Simulation summary

Within DFT (PBEsol), a single Fe adatom at an A step (with a square microfacet) of Cu(111) is found to have an energy at the step's foot relative to the terrace of -0.807 eV.
Zn-segregated Cu(001)/TiN(001) coincidence interface (Γ = 1/0.83 atoms/nm², 13:9 interface supercell, twisted by 33.7°, TiN lattice strained 1.5% and 1.5%) was studied in DFT (r2SCAN) (remark: not checked against measurements; an idealized interface, with no sites tried inside the TiN), where its free-surface segregation energy from a substitutional site in bulk Cu (negative if bound) (solute on the Cu fracture surface) equals -0.42 eV.
Within LAK on r2SCAN geometries, CdTe (F-43m) at a substitutional I doping level of 9.0×10²⁰ cm⁻³ (Te-site dopant fraction x = 6.25%) (without spin-orbit coupling, r2SCAN+rVV10 cell size and shape kept as before doping, periodically spaced neutral dopants) (remark: not checked against measurements) is found to have a calculated band gap of the undoped host of 1.411 eV.
Within DFT (PBEsol), layered hexagonal (held flat) Al0.67Sc0.33N with Si on 8.33% of the cation sites and C on 8.33% of the anion sites (stress-free, one quasi-random Al28Sc16Si4C4N44 cell) (remark: the same calculation in HSE06 missed its lab check) is found to have a calculated band gap (counting any defect levels) of 1.15 eV.
a near-interface oxygen interstitial in a-SiO2/ML-MoS2 (0.2 Å into the monolayer MoS2 from interface 1, bonded to 1 S at charge 0, bonded to 1 S at charge -2, Fermi level at the VBM of monolayer MoS2, against O2 molecules) was studied in HSE06+D3(BJ) (remark: one site in one model; a charge may be bound only by the small cell; not checked against measurements), where its formation energy (charge -1) equals 1.47 eV.
A Cl atom (bonded to Mo, and to 2 Rh of the surface; one of 2 alike) of intact adsorbed MoOCl4 on bare Rh(111) (coverage 1.01 per nm²) was studied in r2SCAN ΔSCF on r2SCAN+rVV10 geometries (remark: not checked against measurements; at best metastable, as a reacted form is lower), where its core-level Cl 2p3/2 binding-energy shift (relative to Cl bonded to Mo in gaseous MoOCl4, after adding the adsorbate-free surface's work function) equals -1.82 eV, its initial-state part of the Cl 2p3/2 shift (relative to Cl bonded to Mo in gaseous MoOCl4, after adding the adsorbate-free surface's work function) equals 0.77 eV and its final-state (screening) part of the Cl 2p3/2 shift (relative to Cl bonded to Mo in gaseous MoOCl4, after adding the adsorbate-free surface's work function) equals -2.59 eV.
Within DFT (PBEsol), Ga-doped Σ5 (001) twist grain boundary in bcc Mo (one solute per 0.99 nm² of boundary area) (remark: the same calculation in r2SCAN missed its lab check) is found to have a segregation energy from a substitutional site in bulk Mo (negative if bound) (most stable site) of -0.51 eV.
Within DFT (r2SCAN), a Si dangling bond (backed by three Si) with added H near the interface of HfO2/SiO2 on Si(001) (0.7 Å into the Si from interface 4, the lower (001) face of Si against SiO2) (remark: one site in one model; a lower structure may be missing; the same calculation in HSE06 missed its lab check) is found to have a binding energy (positive if bound) relative to interstitial H 6.5 Å into the Si (Fermi level at the VBM of Si) of 2.01 eV, a binding energy (positive if bound) relative to interstitial H 6.5 Å into the Si (Fermi level at mid-gap of Si) of 2.39 eV and a binding energy (positive if bound) relative to interstitial H 6.5 Å into the Si (Fermi level at the CBM of Si) of 2.15 eV.
a 3-atom Nb cluster on a free monolayer of MoS2, with one top S in 16 missing was studied in r2SCAN+rVV10 (remark: this method missed its lab check; reactions weren't searched for, so a lower one may exist), where its energy of a form that breaks surface bonds, relative to the lowest intact form equals -2.62 eV.
Within HISS, a Zr dopant on an Y site (Zr_Y) in cubic O3Y2 (Ia-3, no. 206) (on Y bonded to 6 O at 2.28 Å on average, magnetization 1 μB per cell at charge 0 and 0 μB per cell at charge -1, not the lowest-energy form at charge -1) (remark: a lower electronic state was found; the host also self-traps holes; such values missed their lab check) is found to have a vertical emission energy if radiative (hole capture at charge -1) of 5.04 eV.
the aqueous cleavage of the Si-O bond of SiF3-OSO2OH (a cluster model of SiO2 in sulfuric acid) by HF with H3O⁺ (3 further explicit waters, etchant at 1 mol/L, its parts already together, associative path) was studied in LC-ωPBE-D3(BJ)/SMD//B3LYP-D4 (remark: this method missed its lab check), where its Gibbs energy of the intermediate relative to the separated reactants (adduct, 25 °C) equals -32.6 kJ/mol.
Within rev-vdW-DF2, the band of the O-H stretch of hydrogen-bonded OH bonded to Hf and Si (one mode per cell) at the reacting site after the step O-H* + (O)2Hf(NEtMe)2* → (O)3Hf(NEtMe)* + HNEtMe (earlier: Hf(NEtMe)4 binds at O-H and loses NEtMe as HNEtMe, then the grafted group loses NEtMe as HNEtMe to another O-H) on amorphous SiO2 with 4.1 OH per nm² (1.5 nm² cell) (remark: not checked against measurements; one small patch, and a learned potential made the glass; the product may have lower forms) is found to have an infrared intensity (per cell, field normal to the surface) of 0.2 km/mol.
A Ru dopant on an Al site (Ru_Al) in ordered AlSb0.125As0.875 (F-43m, no. 216) (site 16e of an ordered alloy, neighbours 3×As and 1×Sb, ⟨d⟩ = 2.49 Å, all Δμ = 0 (elemental references)) was studied in rev-vdW-DF2 with HSE06 band edges (remark: not checked against measurements), where its formation energy with Fermi level in mid gap equals 2.63 eV and its most stable charge with Fermi level in mid gap equals 1 e.
Within DFT (r2SCAN), an Ar interstitial defect (Ar_i) in orthorhombic F3Y (Pnma, no. 62) (remark: this charge state isn't settled) is found to have a Bader charge of the Ar atom (defect charge +2) of 0.03 e.
Within DFT (r2SCAN), charge-compensated Tb-doped tetragonal Hf0.5Zr0.5O2 (P42/nmc) with Tb on 12.5% of cation sites and vacancies on 3.12% of O sites (zero external stress, random alloy modelled by one Hf14Zr14Tb4O62 SQS) (remark: the same calculation in r2SCAN+rVV10 missed its lab check; the tetragonal cell is distorted, and is tetragonal only on average; nearer to cubic than to tetragonal) is found to have an energy relative to the polar Pca21 phase of -17.8 meV per formula unit.
lanthanum-doped HfO2, antipolar orthorhombic phase (Pbca), 6.25% of cation sites doped, 1.56% of oxygen sites vacant as compensation (on a (111) polar-phase template at -1% epitaxial strain, in its own energetically favored orientation, one Hf30La2O63 quasirandom configuration) was studied in DFT (LDA) (remark: not checked against measurements), where its energy relative to the polar Pca21 film equals -9.7 meV per formula unit.
Within hybrid DFT (HSE06), the vacancy–Sn complex (V_Si–Sn_Ge) in zinc-blende Si0.5Ge0.5 (spin-1/2 center in the ordered alloy, +1 charge state, symmetry close to Cs) (remark: sensitive to the k-mesh) is found to have a net spin on all the Ge atoms of 0.66 electrons, a net spin on all the Si atoms of 0.35 electrons and a net spin on all the Sn atoms of -0.01 electrons.
gaseous AsMe(OtBu) (name: (tert-butoxo)(methyl)arsenic) was studied in ωB97M-V//ωB97X-D3(BJ) (remark: not checked against measurements), where its adiabatic ionization energy equals 6.98 eV.
An Au interstitial defect (Au_i) in β-N4Si3 (in the q = +1 charge state) was studied in hybrid DFT (HSE06), where its distance from Au to N (the 3 nearest N) equals 2.36 Å and its stretching force constant between Au and N (the 3 nearest N) equals 2.1 eV/Å².
Within optB88-vdW//rev-vdW-DF2, the reaction Ir(EtCp)(chd)* → Ir(chd)* + (EtCp)* on Ir(111) precovered with 7.4 O per nm² (1.61 nm² cell, chd: 1,3-cyclohexadiene) (remark: the same calculation in rev-vdW-DF2 missed its lab check on clean surfaces' barriers; any barrier to entering the layer is left out; only an estimate, as no saddle converged) is found to have an energy of the transition state relative to the gas-phase reactant of -0.77 eV.
a ferroelectric o-phase (Pca21) HfO2 (001) layer between two grounded C-terminated TiC (111) contacts (8 cation planes thick, rock-salt TiC strained to fit the film, single domain, polarization counted from cubic fluorite) was studied in HSE06 band edges on the r2SCAN+rVV10 line-up (remark: this method missed its lab check; an electrode reconstructed; an interface reacted), where its electron barrier (interface that the polarization points away from) equals 2.22 eV, its electron barrier (interface that the polarization points toward) equals 3.41 eV, its hole barrier (interface that the polarization points away from) equals 4.02 eV and its hole barrier (interface that the polarization points toward) equals 2.83 eV.
Within DFT (r2SCAN), a vanadium dopant on a Nb site in B-Nb2O5 is found to have a Bader charge of the V atom (defect charge 0) of 2.36 e, a Bader charge of the V atom (defect charge -1) of 2.20 e, a Bader charge of the V atom (defect charge -2) of 2.04 e and a Bader charge of the V atom (defect charge -3) of 1.90 e.
B interstitial migration in CNTi2 (I41/amd, no. 141) (in the (001) plane, along the fastest direction, B2H6 and H2 at 1 bar each, hypothetical dilute solid solution with no compound phases) was studied in PBEsol + harmonic transition-state theory on rescaled r2SCAN geometries and vibrations (remark: not checked against measurements), where its log10 of the permeability in atoms/(m s) (100 °C) equals -33.5, its log10 of the permeability in atoms/(m s) (400 °C) equals -6.4 and its log10 of the permeability in atoms/(m s) (800 °C) equals 6.3.
Within r2SCAN molecular dynamics, the recoil ejection of HfCl from the surface of initially bare monoclinic HfO2(-111), then modified (O replaced by 2 Cl: 3.1 per nm²) (kick along the outward normal to the group HfCl as a whole with ligands that it shared with its neighbours, which has 4 Hf-O, 1 Hf-Cl and 1 Cl-Hf bonds to the surface and whose Hf lies 2.33 Å below the highest atom, 1.31 nm² cell at 0 K, one trajectory after a recoil of 25.31 eV) is found to have a gain in potential energy (at 338.8 fs) of 16.71 eV.